[DFT-PBE] Th3Ir in Pm-3m, (211) surface, another cut (remark: perhaps lowered by a distortion): E_surf = 0.60 J m-2
[DFT (r2SCAN)] (0001) LiRh surface in P-6m2: E_surf = 1.30 J m-2
[DFT-PBE] LaYReRu3 in P-3m1, (0001) surface, another cut: E_surf = 1.57 J m-2
[DFT-PBE] Li2PtAl in F-43m, (111) surface: E_surf = 0.83 J m-2
[DFT (r2SCAN)] (13-3) MgAu8 surface in C2/m: E_surf = 0.97 J m-2
[DFT (r2SCAN)] (101) AcGaGe surface in Imma: E_surf = 0.94 J m-2
[r2SCAN+rVV10] LiBa2LuSi2 in Pmc21, (012) surface (remark: may be polar): E_surf = 0.85 J m-2
[DFT-PBE] (011) ScGa2 surface in Imma: E_surf = 1.04 J m-2
[DFT (r2SCAN)] (10-12) AcCuSi surface in P6_3/mmc: E_surf = 1.00 J m-2
[DFT (r2SCAN)] (11-2) LaCuC surface in C2/m: E_surf = 0.79 J m-2
[r2SCAN+rVV10] CsAuGa2Al4 in P4/mmm, (100) surface: E_surf = 0.71 J m-2
[optB86b-vdW] (100) Cu2GeI4 surface in P2/m: E_surf = 0.23 J m-2
[DFT (r2SCAN)] (112) MoCoP surface in Pnma: E_surf = 2.07 J m-2
[DFT-PBE] (101) KNi2S2 surface in I4/mmm: E_surf = 0.33 J m-2
[DFT (r2SCAN)] (110) YPt surface in Pm-3m: E_surf = 1.10 J m-2
[r2SCAN+rVV10] (0001) MAX-phase Zr2GaC surface: E_surf = 2.21 J m-2
[DFT (r2SCAN)] (0001) ScBe5 surface in P6/mmm: E_surf = 2.51 J m-2
[r2SCAN+rVV10] (101) Sr2InN surface in Pm: E_surf = 0.62 J m-2
[DFT (r2SCAN)] (001) CaPaGe3 surface in Immm: E_surf = 0.49 J m-2
[DFT (r2SCAN)] (102) LiBeN surface in P4/nmm: E_surf = 1.12 J m-2
[r2SCAN+rVV10] (310) BaGa2SiTe6 surface in I222: E_surf = 0.34 J m-2
[r2SCAN+rVV10] (102) TiSiSe surface in Pnma: E_surf = 1.13 J m-2
[r2SCAN+rVV10] (021) LiPd2CuH2 surface in Cmmm: E_surf = 1.05 J m-2
[DFT (r2SCAN)] (010) LiMo6S8 surface in P1: E_surf = 0.45 J m-2